At the TASK level, vacant O site near the boundary between non-crystalline SiO2 and non-crystalline InGaZnO4 (3.3 Å into the amorphous InGaZnO4 from interface 1, at a site bonded to 1 Ga + 1 In + 2 Zn) (remark: one site in one model; shallow levels aren't counted; includes a wider rearrangement of the stack; a lower structure may be missing) shows a thermodynamically stable charge state with EF at the valence band maximum of amorphous InGaZnO4 of 2 e and a thermodynamically stable charge state for EF at the a-InGaZnO4 CBM of 0.00 e.
According to DFT-HSE06, an O vacancy with 2 N in place of 2 O beside it near the interface of amorphous Al2O3 on amorphous InGaZnO4 (0.6 Å into the amorphous Al2O3 from interface 1) (remark: one site in one model; shallow levels aren't counted; a nearby site is lower; a lower state of another sort isn't counted; the defect moves or rebonds away from this site; includes a wider rearrangement of the stack) has a thermodynamically stable charge state with EF at the valence band maximum of amorphous InGaZnO4 of 4 e and a thermodynamically stable charge state for EF at the a-InGaZnO4 CBM of 0.00 e.